1. beta-Ga₂O₃ in C2/m, monoclinic, Au_Ga, octahedral Ga site, neutral, 1e20 defects/cm³: r2SCAN + T-matrix and Boltzmann transport (remark: this method missed its lab check) mode-averaged phonon-defect scattering rate at 1.5 THz with only the interatomic force constants (IFCs) perturbed 1.0 ns⁻¹, mode-averaged phonon-defect scattering rate at 2 THz with only the interatomic force constants (IFCs) perturbed 4.0 ns⁻¹, mode-averaged phonon-defect scattering rate at 3 THz with only the interatomic force constants (IFCs) perturbed 23 ns⁻¹, mode-averaged phonon-defect scattering rate at 4 THz with only the interatomic force constants (IFCs) perturbed 55 ns⁻¹, mode-averaged phonon-defect scattering rate at 6 THz with only the interatomic force constants (IFCs) perturbed 66 ns⁻¹
2. ZnInGaO₄ in R3m, rhombohedral, Li_In, ordered model, charge -2, no free-carrier scattering, 1e20 defects/cm³: HSE06 (partly with r2SCAN force constants) + T-matrix and Boltzmann transport (remark: the same calculation in r2SCAN missed its lab check on dopants that give free carriers; the defect's scattering is probably a little low; the real, disordered material conducts heat much less well; rough, as an atom is too loosely held to be harmonic) mode-averaged phonon-defect scattering rate at 0.5 THz with only the interatomic force constants (IFCs) perturbed 0.062 ns⁻¹, mode-averaged phonon-defect scattering rate at 1 THz with only the interatomic force constants (IFCs) perturbed 55 ns⁻¹